Calculated properties

When the (11-20) rhombohedral Ag4Cu3Al surface [R3m] (4.2 Å film) is calculated with SG4, the density of states within about 0.2 eV of the Fermi level is 0.445 states/eV per atom.
We ran WC on tetragonal CsRbHgTe [P4222] (remark: doubtful: it includes the strain energy of another functional's geometry) and found that its formation energy is -0.71 eV/atom.
When BiSb3Se4Cl4 [Cm] is calculated with rVV10, the hole mass (harmonic mean over directions) is 0.788 m_e, the shear modulus (Hill average) is 11.23 GPa, the Young's modulus (Hill average) is 29.05 GPa, the highest zone-centre vibration of the computed cell is 199.9 cm⁻¹, the energy of mixing from SbSeCl and BiSeCl in the P21/m structure is -1.777 meV/atom and the Poisson's ratio (Hill average) is 0.293.
When Zr4IrGa [I422] is calculated with r2SCAN+SOC, the density of states within about 0.2 eV of the Fermi level is 0.873 states/eV per atom.
When the point defect Sc_In[0] in monoclinic Sc4In2AlN7 [C2/m] (42-atom cell) is calculated with DFT-r2SCAN, the mean outward shift of the defect site's first shell of neighbours is -0.048 Å and the largest shift of a host atom is 0.066 Å.
We ran DFT-r2SCAN on the point defect Hf_Nb (site 2 of 2) in orthorhombic TaNb2WP4 [Pmm2] (1 in 8) and found that its density of states within about 0.4 eV of the Fermi level is 0.299 states/eV per atom.
When the (110) surface of Zr2Ti2VN5 [I4mm] (6.5 Å film) is calculated with DFT-r2SCAN, the mean distance to the nearest neighbour is 2.077 Å, the distance between the film's outermost nuclei is 4.643 Å and the shortest distance between two atoms is 1.883 Å.
When the (11-20) trigonal InAlAsSb surface [P3m1] (10.8 Å film) is calculated with DFT-HSE06, the electron affinity is 3.75 eV.
We ran WC on the point defect Ga_Mg in orthorhombic BaMgH4 [Cmcm] (1 in 8) (remark: doubtful: it includes the strain energy of another functional's geometry) and found that its substitution energy is 2.07 eV.
When GeSi3C3Sn [C2] is calculated with HSEsol, the theoretical widest gap near the Fermi level is 0.838 eV and the theoretical gap between filled and empty levels is 0.838 eV.
When the (100) surface of BaSrZr2O6 [I-42m] (5.8 Å film) is calculated with PBE0@PBE, the electron affinity is 0.83 eV.
We ran DFT-r2SCAN on the (101) surface of Nb2Cu [I4/mcm] (3.8 Å film) and found that its mean distance to the nearest neighbour is 2.499 Å, its distance between the film's outermost nuclei is 2.157 Å and its shortest distance between two atoms is 2.446 Å.
We ran HSE12 on a (110)-oriented slab of Ba2Zn (about 12 Å thick, with Sr for the outermost Ba) and found that its theoretical band gap is 0.00 eV.
We ran PET-OMat-S (machine-learned potential) on Be substituting for Cr (12-fold site) in Cr [Pm-3n] (1 in 32) and found that its substitution energy is -0.02 eV.
When tetragonal Hf2CN [I41/amd] is calculated with r2SCAN+D3(BJ)-ATM, the density of states within about 0.2 eV of the Fermi level is 0.198 states/eV per atom.
We ran DFT-PBEsol on tetragonal Y3CuZn2 [P4/mmm] and found that its bulk modulus is 70 GPa.
We ran DFT-PBEsol on tetragonal Hf3Zn2 [P4/mmm] and found that its density of states within about 0.2 eV of the Fermi level is 0.592 states/eV per atom.
When the point defect Pb_Si in Heusler MnFe2Si (1 in 8) is calculated with DFT-HSE06 (remark: doubtful: the result may owe much to the strain of another method's geometry), the density of states within about 0.4 eV of the Fermi level is 0.440 states/eV per atom, the spin polarisation near the Fermi level is -38.65 %, the net spin moment of the cell is 66.48 μB and the largest spin moment on one atom is 3.499 μB.
When a (101) film of BaMg (about 12 Å thick, with La for the outermost Ba) is calculated with vdW-DF-cx, the density of states within about 0.2 eV of the Fermi level is 1.216 states/eV per atom.
We ran HISS on the (010) orthorhombic CaAg2GeF8 surface [Cmmm] (11.4 Å film) and found that its theoretical band gap is 4.88 eV.
We ran DFT-HSE06 on triclinic Be2Ge2PSb2As [P1] and found that its formation energy is -0.13 eV/atom.
We ran MS1 on Si substituting for As (site 1 of 2) in Ga5N2As2Sb [R3m] (1 in 8) (remark: doubtful: it includes the strain energy of another functional's geometry) and found that its substitution energy is 1.19 eV.
We ran rVV10 on monoclinic ScHf3Te8 [C2/m] and found that its lattice constant a is 13.93 Å, its lattice constant b is 8.044 Å, its lattice constant c is 8.319 Å, its density is 6.887 g/cm³, its mean distance to the nearest neighbour is 2.915 Å and its β of the conventional cell is 124.1 °.
When a neutral Sn-on-Pt antisite (11-fold site) in Pt5AlSn [P4/mmm] (28-atom cell, from the pure elements) is calculated with SevenNet-l3i5 (machine-learned potential), the formation energy is 0.61 eV.